Calculated properties

compound, functional, d-band centre of top-layer W relative to the Fermi level [eV]
W(110) under 1.5% of biaxial tension, r2SCAN+rVV10, 0.03